With r2SCAN, we obtain for F on O's site next to interstitial H in HfZrO4 [Pc] (polar orthorhombic phase, Hf and Zr in alternate (001) planes, charge 0, at a 3-fold site of O, C1 symmetry, atom: the defect's F, with 1 H, 2 Hf, 2 Zr and 5 O as neighbours) an on-site force constant along the stiffest axis (all other atoms fixed) of 15.1 eV/Å², a middle eigenvalue of the on-site force-constant matrix with all other atoms held fixed of 6.91 eV/Å² and a minimum principal value of the onsite force-constant tensor Φ_ii (all other atoms clamped) of 5.76 eV/Å².
With r2SCAN, we obtain for Bi on Si's site next to interstitial N in diamond cubic Si [Fd-3m] (charge +2, Cs symmetry, atom: the defect's N, with 3 Si as neighbours) an on-site force constant along the stiffest axis (all other atoms fixed) of 31.6 eV/Å², a middle eigenvalue of the on-site force-constant matrix with all other atoms held fixed of 28.3 eV/Å² and a minimum principal value of the onsite force-constant tensor Φ_ii (all other atoms clamped) of 3.50 eV/Å².
Calculations on O_i-O_i in low quartz (SiO2) (charge 0, C1 symmetry, atom: the other of the defect's two O, with 1 O as neighbours) with r2SCAN yield an on-site force constant along the stiffest axis (all other atoms fixed) of 77.1 eV/Å², a middle eigenvalue of the on-site force-constant matrix with all other atoms held fixed of 5.76 eV/Å² and a minimum principal value of the onsite force-constant tensor Φ_ii (all other atoms clamped) of 2.58 eV/Å².
Calculations on Sr_Hf-N_O in monoclinic HfO2 [P21/c] (charge +2, at a 3-fold site of O, C1 symmetry, atom: the defect's N, with 2 O, 3 Hf and 1 Sr as neighbours) with r2SCAN yield an on-site force constant along the stiffest axis (all other atoms fixed) of 42.9 eV/Å², a middle eigenvalue of the on-site force-constant matrix with all other atoms held fixed of 25.8 eV/Å² and a minimum principal value of the onsite force-constant tensor Φ_ii (all other atoms clamped) of 5.20 eV/Å².
With r2SCAN, we obtain for Cl_C-B_Si in 4H-SiC (4H polytype, charge 0, C1 symmetry, atom: the defect's B, with 3 C as neighbours) an on-site force constant along the stiffest axis (all other atoms fixed) of 22.6 eV/Å², a middle eigenvalue of the on-site force-constant matrix with all other atoms held fixed of 21.3 eV/Å² and a minimum principal value of the onsite force-constant tensor Φ_ii (all other atoms clamped) of 12.0 eV/Å².
With r2SCAN, we obtain for C on Al's site next to C on O's site in α-Al2O3 [R-3c] (charge -1, C1 symmetry, atom: one of the defect's two C, with 1 C and 2 O as neighbours) an on-site force constant along the stiffest axis (all other atoms fixed) of 65.8 eV/Å², a middle eigenvalue of the on-site force-constant matrix with all other atoms held fixed of 25.7 eV/Å² and a minimum principal value of the onsite force-constant tensor Φ_ii (all other atoms clamped) of 19.9 eV/Å².
Calculations on V_O-F_O in zircon-type HfSiO4 (charge +1, C1 symmetry, atom: the defect's F, with 1 Si and 2 Hf as neighbours) with r2SCAN yield an on-site force constant along the stiffest axis (all other atoms fixed) of 14.9 eV/Å², a middle eigenvalue of the on-site force-constant matrix with all other atoms held fixed of 5.87 eV/Å² and a minimum principal value of the onsite force-constant tensor Φ_ii (all other atoms clamped) of 3.31 eV/Å².
With r2SCAN, we obtain for H_i-B_Ga in GaN (charge +1, Cs symmetry, atom: the defect's H, with 1 N as neighbours) an on-site force constant along the stiffest axis (all other atoms fixed) of 43.1 eV/Å², a middle eigenvalue of the on-site force-constant matrix with all other atoms held fixed of 2.20 eV/Å², a minimum principal value of the onsite force-constant tensor Φ_ii (all other atoms clamped) of 1.95 eV/Å² and an E_ZP(H) − E_ZP(D) in the harmonic approximation of 87 meV.
With r2SCAN, we obtain for O_N-B_Si in β-Si3N4 (charge 0, Cs symmetry, atom: the defect's O, with 2 Si as neighbours) an on-site force constant along the stiffest axis (all other atoms fixed) of 44.2 eV/Å², a middle eigenvalue of the on-site force-constant matrix with all other atoms held fixed of 16.0 eV/Å² and a minimum principal value of the onsite force-constant tensor Φ_ii (all other atoms clamped) of 7.86 eV/Å².
With r2SCAN, we obtain for H_i-P_Si in zinc-blende Si0.5Ge0.5 (an ordered alloy, charge 0, C3v symmetry, atom: the defect's P, with 1 H and 4 Ge as neighbours) (remark: may depend on the cell's size and k-points) an on-site force constant along the stiffest axis (all other atoms fixed) of 15.1 eV/Å², a middle eigenvalue of the on-site force-constant matrix with all other atoms held fixed of 15.1 eV/Å² and a minimum principal value of the onsite force-constant tensor Φ_ii (all other atoms clamped) of 13.1 eV/Å².
With r2SCAN, we obtain for P_Ge-N_Ge in Ge (at the measured lattice, charge 0, C3v symmetry, atom: the defect's N, with 3 Ge as neighbours) an on-site force constant along the stiffest axis (all other atoms fixed) of 15.9 eV/Å², a middle eigenvalue of the on-site force-constant matrix with all other atoms held fixed of 15.8 eV/Å² and a minimum principal value of the onsite force-constant tensor Φ_ii (all other atoms clamped) of 2.78 eV/Å².
Calculations on N_O in bixbyite In2O3 (charge 0, C1 symmetry, atom: the defect's N, with 4 In as neighbours) with r2SCAN yield an on-site force constant along the stiffest axis (all other atoms fixed) of 18.4 eV/Å², a middle eigenvalue of the on-site force-constant matrix with all other atoms held fixed of 10.2 eV/Å² and a minimum principal value of the onsite force-constant tensor Φ_ii (all other atoms clamped) of 6.41 eV/Å².
Calculations on S on As's site next to Si on As's site in zinc-blende GaAs [F-43m] (charge 0, Cs symmetry, atom: the defect's S, with 4 Ga as neighbours) with r2SCAN yield an on-site force constant along the stiffest axis (all other atoms fixed) of 7.02 eV/Å², a middle eigenvalue of the on-site force-constant matrix with all other atoms held fixed of 6.60 eV/Å² and a minimum principal value of the onsite force-constant tensor Φ_ii (all other atoms clamped) of 5.92 eV/Å².
With r2SCAN, we obtain for H_i-Mg_Zn in ZnO (charge +1, Cs symmetry, atom: the defect's H, with 1 O as neighbours) an on-site force constant along the stiffest axis (all other atoms fixed) of 47.7 eV/Å², a middle eigenvalue of the on-site force-constant matrix with all other atoms held fixed of 1.38 eV/Å², a minimum principal value of the onsite force-constant tensor Φ_ii (all other atoms clamped) of 1.30 eV/Å² and an E_ZP(H) − E_ZP(D) in the harmonic approximation of 84 meV.
With r2SCAN, we obtain for C_O-C_O in monoclinic ZrO2 (charge -2, at a 4-fold site of O and a 3-fold site of O, C1 symmetry, atom: the other of the defect's two C, with 1 C, 4 Zr and 1 O as neighbours) an on-site force constant along the stiffest axis (all other atoms fixed) of 29.3 eV/Å², a middle eigenvalue of the on-site force-constant matrix with all other atoms held fixed of 23.0 eV/Å² and a minimum principal value of the onsite force-constant tensor Φ_ii (all other atoms clamped) of 7.69 eV/Å².
With r2SCAN, we obtain for interstitial H next to interstitial N in wurtzite AlN [P63mc] (charge 0, C1 symmetry, atom: the defect's H, with 1 N as neighbours) an on-site force constant along the stiffest axis (all other atoms fixed) of 37.7 eV/Å², a middle eigenvalue of the on-site force-constant matrix with all other atoms held fixed of 7.66 eV/Å², a minimum principal value of the onsite force-constant tensor Φ_ii (all other atoms clamped) of 3.24 eV/Å² and an E_ZP(H) − E_ZP(D) in the harmonic approximation of 98 meV.
With r2SCAN, we obtain for H_i-V_Zn in InGaZnO4 [P2/m] (Ga and Zn ordered in rows, charge -1, Cs symmetry, atom: the defect's H, with 1 O as neighbours) an on-site force constant along the stiffest axis (all other atoms fixed) of 43.5 eV/Å², a middle eigenvalue of the on-site force-constant matrix with all other atoms held fixed of 2.19 eV/Å², a minimum principal value of the onsite force-constant tensor Φ_ii (all other atoms clamped) of 1.88 eV/Å² and an E_ZP(H) − E_ZP(D) in the harmonic approximation of 86 meV.
Calculations on V_F-O_F in fluorite CaF2 (charge 0, C2v symmetry, atom: the defect's O, with 4 Ca as neighbours) with r2SCAN yield an on-site force constant along the stiffest axis (all other atoms fixed) of 12.5 eV/Å², a middle eigenvalue of the on-site force-constant matrix with all other atoms held fixed of 8.54 eV/Å² and a minimum principal value of the onsite force-constant tensor Φ_ii (all other atoms clamped) of 7.58 eV/Å².
With r2SCAN, we obtain for Al_Si-Al_Si in Si2N2O [Cmc21] (charge -1, C1 symmetry, atom: the defect's Al, with 1 O and 3 N as neighbours) an on-site force constant along the stiffest axis (all other atoms fixed) of 34.8 eV/Å², a middle eigenvalue of the on-site force-constant matrix with all other atoms held fixed of 27.5 eV/Å² and a minimum principal value of the onsite force-constant tensor Φ_ii (all other atoms clamped) of 19.9 eV/Å².